When tetragonal ZrOTe (space group P4/nmm) is calculated with DFT-HSE06, the calculated smallest valence-to-conduction band separation at the same k-point is 1.60 eV, the calculated energy gap including spin-orbit interaction is 1.10 eV, the theoretical density is 6.19 g/cc and the energy relative to the most stable decomposition products is 34 meV atom⁻¹.